Simulation summary

When the (001) surface of GaNi2P (P21/c) (7.8 Å thick film) is calculated with BEEF-vdW, the near-Fermi-level density of states (DOS, window half-width ≈ 0.2 eV) is 0.556 states/eV per atom. We ran PBEsol on a cadmium substitutional on zinc (Cd_Zn) in AuIrRhZn3Zr3 (P3) (1 in every 9 substituted) and found that its substitution energy is 0.50 eV. We ran HSE06 on an arsenic substitutional on germanium (As_Ge) (site 1 of 2) in AuGe5Y8 (I-4) (1 in every 10 substituted) and found that its substitution energy is -1.30 eV. We ran r2SCAN+D3(BJ) on the (001) surface of N4Ti4V (I4/m) (4.2 Å thick film) and found that its workfunction is 2.90 eV.